First-principles data

Calculations on IrGaFeO6 (P-31c) with r2SCAN+U yield a single-axis rms displacement u_rms (Fe, 0 K) of 0.041 Å, a single-axis rms displacement u_rms (Ga, 0 K) of 0.037 Å, a single-axis rms displacement u_rms (Ir, 0 K) of 0.025 Å and a single-axis rms displacement u_rms (O, 0 K) of 0.052 Å. Calculations on Ba2SiO4 (P21/m) with r2SCAN yield a single-axis rms displacement u_rms (Ba, 0 K) of 0.039 Å, a single-axis rms displacement u_rms (Si, 0 K) of 0.045 Å and a single-axis rms displacement u_rms (O, 0 K) of 0.065 Å. With r2SCAN, we obtain for Mn2Fe(CN)6 (P-31m) a single-axis rms displacement u_rms (Mn, 0 K) of 0.048 Å, a single-axis rms displacement u_rms (Fe, 0 K) of 0.039 Å, a single-axis rms displacement u_rms (C, 0 K) of 0.060 Å and a single-axis rms displacement u_rms (N, 0 K) of 0.069 Å. Calculations on ordered Ge0.25Si0.75O2 (P3221) with r2SCAN yield a single-axis rms displacement u_rms (Ge, 0 K) of 0.037 Å, a single-axis rms displacement u_rms (Si, 0 K) of 0.042 Å and a single-axis rms displacement u_rms (O, 0 K) of 0.060 Å. With r2SCAN, we obtain for TiCu4Te4 (I-42m) a single-axis rms displacement u_rms (Cu, 0 K) of 0.050 Å, a single-axis rms displacement u_rms (Ti, 0 K) of 0.042 Å and a single-axis rms displacement u_rms (Te, 0 K) of 0.038 Å. Calculations on Pt2Se3 (R-3m) with r2SCAN+rVV10 yield a single-axis rms displacement u_rms (Pt, 0 K) of 0.029 Å and a single-axis rms displacement u_rms (Se, 0 K) of 0.038 Å. With r2SCAN, we obtain for beta-NaFeO2-type SnMgN2 a single-axis rms displacement u_rms (Mg, 0 K) of 0.050 Å, a single-axis rms displacement u_rms (Sn, 0 K) of 0.032 Å and a single-axis rms displacement u_rms (N, 0 K) of 0.052 Å. With r2SCAN+U, we obtain for MoHfO4 (C2/m) a single-axis rms displacement u_rms (Hf, 0 K) of 0.029 Å, a single-axis rms displacement u_rms (Mo, 0 K) of 0.030 Å and a single-axis rms displacement u_rms (O, 0 K) of 0.054 Å. With r2SCAN+rVV10, we obtain for InBa3Se4Br (I4/mcm) a single-axis rms displacement u_rms (Ba, 0 K) of 0.043 Å, a single-axis rms displacement u_rms (In, 0 K) of 0.039 Å, a single-axis rms displacement u_rms (Se, 0 K) of 0.049 Å and a single-axis rms displacement u_rms (Br, 0 K) of 0.054 Å. With r2SCAN+rVV10, we obtain for Pr3Au3Bi4 (I-43d) a single-axis rms displacement u_rms (Pr, 0 K) of 0.037 Å, a single-axis rms displacement u_rms (Au, 0 K) of 0.036 Å and a single-axis rms displacement u_rms (Bi, 0 K) of 0.033 Å. Calculations on MnY4OSe6 (P63mc) with r2SCAN yield a single-axis rms displacement u_rms (Y, 0 K) of 0.045 Å, a single-axis rms displacement u_rms (Mn, 0 K) of 0.051 Å, a single-axis rms displacement u_rms (O, 0 K) of 0.056 Å and a single-axis rms displacement u_rms (Se, 0 K) of 0.044 Å. Calculations on Cs4PbCl6 (R-3c) with r2SCAN+rVV10 yield a single-axis rms displacement u_rms (Cs, 0 K) of 0.052 Å, a single-axis rms displacement u_rms (Pb, 0 K) of 0.040 Å and a single-axis rms displacement u_rms (Cl, 0 K) of 0.069 Å. With r2SCAN+rVV10, we obtain for SrCuBi (P63/mmc) a single-axis rms displacement u_rms (Sr, 0 K) of 0.045 Å, a single-axis rms displacement u_rms (Cu, 0 K) of 0.052 Å and a single-axis rms displacement u_rms (Bi, 0 K) of 0.035 Å. With r2SCAN+rVV10, we obtain for AuF (Pnma) a single-axis rms displacement u_rms (Au, 0 K) of 0.032 Å and a single-axis rms displacement u_rms (F, 0 K) of 0.063 Å. Calculations on MnNiMg14O16 (P4/mmm) with r2SCAN+U yield a single-axis rms displacement u_rms (Mg, 0 K) of 0.047 Å, a single-axis rms displacement u_rms (Ni, 0 K) of 0.037 Å, a single-axis rms displacement u_rms (Mn, 0 K) of 0.039 Å and a single-axis rms displacement u_rms (O, 0 K) of 0.051 Å. With r2SCAN+rVV10, we obtain for MgCd3S4 (P-43m) a single-axis rms displacement u_rms (Mg, 0 K) of 0.060 Å, a single-axis rms displacement u_rms (Cd, 0 K) of 0.047 Å and a single-axis rms displacement u_rms (S, 0 K) of 0.054 Å.